Computed values

gas-phase reaction SiH2Cl2 + H2O → SiHCl2(OH) + H2 by CCSD(T)//PBE0-D3(BJ) -> reaction enthalpy at 298 K -99.7 kJ/mol
Lu-doped tetragonal (P42/nmc) Hf0.5Zr0.5O2 with Lu on 6.25% of cation sites and compensating vacancies on 1.56% of O sites, polar-phase (111) in-plane lattice, ε∥ = +2%, this phase in its lowest-energy epitaxial orientation, single quasirandom Hf15Zr15Lu2O63 supercell by LDA (remark: not checked against measurements; the tetragonal cell is distorted, and is tetragonal only on average) -> shortest edge of the pseudocubic cell 5.070 Å, middle edge of the pseudocubic cell 5.074 Å, longest edge of the pseudocubic cell 5.143 Å
diamond cubic Si, interstitial Nb atom, charge -1, atom: Si with 4 Si at 2.34 to 2.42 Å and 1 Nb at 2.77 Å, 2.8 Å from the defect by PBEsol ΔSCF on r²SCAN geometries (remark: such values missed their lab check; one k-point can split like atoms by about 0.3 eV; the frozen core may make Si's shifts 10 to 20% too large) -> core-level Si 2p binding-energy shift (relative to the perfect crystal) -0.31 eV
solid Zr(C16H22Si)Cl2 (C16H22Si has SMILES CC(C)(C)c1c[cH-]c([Si](C)(C)c2ccc[cH-]2)c1), P21/c molecular crystal, primitive cell of 4 formula units, disorder represented by an ordered model by rev-vdW-DF2 -> mean Zr-Cl bond length 2.440 Å, mean Zr-C bond length 2.536 Å, shortest intermolecular Si-H contact 2.88 Å, shortest intermolecular Cl-H contact 2.57 Å, shortest intermolecular C-H contact 2.61 Å
otherwise H-terminated Ge(001)-(2×1), reaction SnH4(g) → SnH3* + H* (dissociative adsorption) at the two atoms of one dimer (bare Ge and bare Ge), slab model with a 2.56 nm² lateral cell by r²SCAN+rVV10 -> zero-point correction to the activation barrier (from the adsorbed state) -0.02 eV, zero-point correction to the transition-state energy (relative to the separated reactants) 0.01 eV, zero-point correction to the adsorption energy before reaction 0.04 eV, zero-point correction to the reaction energy (from the separated reactants to the product) 0.06 eV
reactant complex of the gas-phase reaction Si(CH3)3(NHSi(CH3)3) + Si(OH)(OSiH3)3 → Si(OH)(CH3)3 + Si(CH3)3(NHSi(OSiH3)3), singlet; second reactant: a molecular model of a lone silanol; surface modeled: silica by PW6B95-D3(BJ)//ωB97X-D3(BJ) (remark: not checked against measurements) -> enthalpy at 298 K relative to the separated reactants -43.7 kJ/mol
C (Fd-3m, no. 227), Ge–vacancy pair, lowest-energy configuration for each charge state by HSE -> relaxation volume (charge -2, Fermi level at the valence band top) 5.7 Å³, relaxation volume (charge -2, Fermi level at the conduction band bottom) 4.0 Å³, slope of the formation energy with tensile biaxial strain in the (001) plane (charge -2, Fermi level at the valence band top) -296 meV/%, slope of the formation energy with tensile strain under uniaxial stress along [110] (charge -2, Fermi level at the valence band top, minimum over orientations) -314 meV/%, slope of the formation energy with tensile strain under uniaxial stress along [110] (charge -2, Fermi level at the valence band top, maximum over orientations) 21 meV/%
indium arsenide InAs (P6_3mc, no. 186), (11-20) prismatic stacking fault, fault vector 1/2[1-101] by r²SCAN (remark: not checked against measurements) -> fault energy 344 mJ/m²
gas-phase dissociative ionization e⁻ + 1-C4F8 → CF2CFCF2CF2 + F⁺ + 2 e⁻, parent molecule: octafluoro-1-butene by r²SCAN-D4//ωB97X-D3(BJ) -> thermochemical threshold energy at 0 K 22.72 eV
gas-phase dissociation CoCl2(NHMe2)⁺ → CoCl(NHMe2) + Cl⁺ by ωB97M-V//ωB97X-D3(BJ) (remark: not checked against measurements) -> dissociation energy at 0 K 7.61 eV
intermetallic NiAl (Pm-3m, no. 221), interstitial H atom by GGA-PBEsol (remark: not checked against measurements) -> formation energy relative to that of H's most stable site (extreme Ni-rich limit, where a native defect costs no energy) 0.00 eV, formation energy relative to that of H's most stable site (extreme Al-rich limit, where a native defect costs no energy) 0.33 eV, formation energy relative to that of H's most stable site (chemical potentials midway between their two extremes) 0.00 eV
gaseous c-C3H6, name: cyclopropane by binary-encounter-Bethe (BEB) theory on Hartree-Fock orbitals with an ωB97M-V threshold -> peak total electron-impact ionization cross section 7.85 Å²
regular Si-Si bond with added NH near the interface of nitrided SiO2 on Si(001), located in Si, interface 1 at a distance of 1.2 Å by TASK (remark: one site in one model; a metastable level in HSE06; a lower structure may be missing; the same calculation in HSE06 missed its lab check) -> transition level above valence band of Si (-1/-2) 0.77 eV
polar o-HfO2 with 12.5% of the cations replaced by Y and 3.12% of the O sites left vacant as compensation, σ = 0, Hf28Y4O62 SQS (one configuration), monodomain, direction 1 = longest axis, direction 3 = +P defined from the fluorite structure by LDA (remark: not checked against measurements) -> piezoelectric constant e33 -0.77 C/m², piezoelectric constant e31 0.34 C/m², piezoelectric constant e32 -0.96 C/m², piezoelectric constant e15 0.34 C/m², piezoelectric constant e24 0.80 C/m²
InGaZnO4 (amorphous, low density, 5.24 g/cm³), O atom (bonded to 2 Ga and 1 Zn; 2.81 Å from the defect) at an O vacancy (charge 0; the missing O was bonded to 1 Ga and 2 Zn; nearest metals Zn at 1.4 Å, Zn at 1.6 Å, Ga at 1.6 Å, Zn at 3.5 Å and Ga at 3.6 Å) by LAK on r²SCAN geometries (remark: such values missed their lab check; a learned potential made the glass) -> quadrupole coupling C_Q of ¹⁷O 4.75 MHz
m-HfO2(001) on a-SiO2, O atom (bonded to 1 H at 0.97 Å and 2 Hf at 2.06 to 2.17 Å; bonded to the added H; 0.5 Å into the monoclinic HfO2 from the interface) at an O vacancy with added 2 H (charge +4; 0.9 Å into the amorphous SiO2 from the interface) in a stack by HSE (remark: one small model of the interface; includes a wider rearrangement of the stack; atoms move off their sites; the passivant doesn't stay bonded at the defect; the defect has rebonded away from its first site) -> intrinsic-atomic-orbital (IAO) charge of O (ground state) -0.74 e
(0001) surface of β-Si3N4 with NH2 and NH coverages of 6.0 and 6.0 nm⁻², C atom (in C4H10AlO; bonded to H, O and 2 C) of the adsorbed product of the step N-H* + AlMe2(OiPr) → N-AlMe(OiPr)* + CH4, coverage 0.67 × 10¹⁴ cm⁻² by r²SCAN+rVV10 (remark: the product may have lower forms) -> bond length C-H 1.10 Å, bond length C-O 1.43 Å, shortest bond length C-C 1.52 Å, longest bond length C-C 1.53 Å, height above the adsorbate-free surface's top heavy atom 2.1 Å
gas-phase reaction ZnMe(NEt2) → ZnMe + NEt2 by ωB97M(2)//PBE0-D3(BJ) (remark: not checked against measurements) -> bond dissociation enthalpy at 298 K 309.8 kJ/mol
bare Cu(111), one impact of a neutral 25 eV Ar atom, incident along the normal, on a line that passes 1.39 Å from Cu at the top and 1.43 Å from Cu at the top, slab at 0 K, depths below the host's highest atom, negative above it by r²SCAN molecular dynamics (remark: one trajectory, not a mean) -> kinetic energy of the slab (at 36.6 fs) 8.33 eV, kinetic energy of the slab (at 78.4 fs) 13.12 eV, kinetic energy of the slab (at 111.6 fs) 7.55 eV, kinetic energy of the slab (at 140.1 fs) 6.36 eV, kinetic energy of the slab (at 168.5 fs) 7.53 eV, kinetic energy of the slab (at 192.2 fs) 7.12 eV
gas-phase ion-pair formation e⁻ + SnMe3(OSiH3) → SnMe2(OSiH3)⁺ + CH3⁻ + e⁻ by PBE0-D3(BJ)//ωB97X-D3(BJ) (remark: not checked against measurements) -> thermochemical threshold energy at 0 K 9.63 eV
bare C54-TiSi2(001), MoO2Cl2 adsorbed on a full inhibitor layer of pyridine (bound by pyridine → C5H4N* + H*; 3.8 per nm²), 1.57 nm² cell by rev-vdW-DF2//r²SCAN+rVV10 (remark: not checked against measurements; it binds more strongly between the inhibitors; the adsorbed precursor is ionized, so this holds only at about one per cell; the slab has a lower form) -> molecular adsorption energy (negative if bound) -1.08 eV
Si0.5Ge0.5(100)-2×1 surface with one hydrogen atom bonded to each end of every dimer, reaction Ge-H* + Ge2H6 → Ge-GeH2(GeH3)* + H2, 1.22 nm² supercell, gas pressure 10 Pa by transition-state theory on r²SCAN+rVV10 (remark: this method missed its lab check on sticking probabilities; a lower path may exist; one random arrangement of the alloy) -> Arrhenius activation energy of the reaction from the adsorbed state (250 °C) 1.95 eV, log10 of the prefactor of the reaction from the adsorbed state in s⁻¹ (250 °C) 12.4, log10 of the rate constant of the reaction from the adsorbed state in s⁻¹ (250 °C) -6.4, log10 of the reverse rate constant in s⁻¹ (250 °C) -11.6, log10 of the reaction probability per collision (250 °C) -19.7
dissociative attachment process e + AlBrI2 → Br + AlI2⁻ in the gas phase by PBE0-D3(BJ)//ωB97X-D3(BJ) (remark: not checked against measurements) -> thermochemical threshold energy at 0 K 1.48 eV
two-atom system of uncharged W and Ir in free space, lowest electronic state found, relative to the separated-atom limit by scalar-relativistic Hartree-Fock (remark: not checked against measurements; lacks spin-orbit coupling, which matters here) -> interaction energy (1.8 Å apart) 5.339 eV, interaction energy (2 Å apart) 2.320 eV
gaseous WClBr, name: bromochlorotungsten by r²SCAN-D4//ωB97X-D3(BJ) (remark: not checked against measurements; a ground state's spin is unsure) -> vertical ionization energy 8.05 eV, adiabatic ionization energy 7.83 eV, vertical electron affinity 1.49 eV
adsorbed CF2 on a bare α-Al2O3 (0001) surface, coverage 0.73 per nm², reacted: split into CF (on Al and O) and F (on Al), 1 C-F bond opened by r²SCAN+rVV10 (remark: not checked against measurements; other products may be lower) -> reactive adsorption energy from the gas (negative if exothermic) -2.63 eV
gaseous Nb(OH)2, name: dihydroxoniobium by ωB97X-D3(BJ) -> Hirshfeld charge on the Nb atom 0.46 e, Hirshfeld charge on each hydroxo ligand -0.23 e, Hirshfeld spin population on the Nb atom 2.96, Hirshfeld spin population on each hydroxo ligand 0.02
clean Ir(111), reaction F* + H* → HF (ligand's removal by adsorbed hydrogen; following HF → F* + H*), slab model with a 1.02 nm² lateral cell by RPBE//r²SCAN+rVV10 (remark: not checked against measurements) -> activation barrier (from the start of the path) 0.55 eV, reverse barrier (from the adsorbed products) 0.71 eV
regular Ga-O bonding site near the all-amorphous interface of HfO2 on InGa3Zn2O8, 1.6 Å into the amorphous InGa3Zn2O8 from interface 2, total charge 0, reaction: among the atoms of Ga-O + H2, a step that breaks Ga-O, In-O, In-O, Hf-O, Hf-H and H-H and forms In-H, O-Hf and O-H by r²SCAN + transition-state theory with a kT/h prefactor (remark: one path at one site in one model; a more direct path may be much lower; the reactants have a lower arrangement; not checked against measurements) -> log10 of the zero-point-corrected forward rate per second (at 125 °C) -1.3, log10 of the zero-point-corrected forward rate per second (at 400 °C) 4.7
pristine (-111) facet of m-ZrO2, surface Zr atom (bonded to 6 O, and to O of the adsorbate; 1.1 Å below the adsorbate-free surface's top heavy atom; one of 2 alike) beside the adsorbed product of the step MoO2Cl2 → MoO2Cl* + Cl*, coverage 0.75 × 10¹⁴ cm⁻² by r²SCAN on r²SCAN+rVV10 geometries (remark: the product may have lower forms) -> Bader charge of Zr (ground state) 2.65 e, Bader charge of Zr (with the core hole, counting its charge) 2.71 e, range of the initial-state Zr 3d5/2 shifts over the like atoms (highest less lowest) 0.30 eV
the reaction Mo((CH3)3CN)* + O* → Mo(CH3C(CH2)(CH3)N)* + OH* on Mo(321) by optB88-vdW//rev-vdW-DF2 (remark: this method puts whole depositions too far uphill) -> reaction energy (each species adsorbed separately) 0.42 eV
cyclo[CH(SiCl3)CHCHCHCH](ads) → cyclo[CH(SiCl2)CHCHCHCH](ads) + Cl(ads) on the mixed Ru/Si-terminated (110) surface of CsCl-structured RuSi by harmonic transition-state theory on rev-vdW-DF2 (remark: this method missed its lab check on barriers; DFT didn't follow the whole path) -> log10 of the forward rate constant in s⁻¹ (200 °C) -2.1, log10 of the forward rate constant in s⁻¹ (300 °C) 0.6, log10 of the forward rate constant in s⁻¹ (400 °C) 2.4, log10 of the backward rate constant in s⁻¹ (300 °C, per site at unit coverages) -6.4, log10 of the reaction probability per collision from the gas (300 °C) -6.4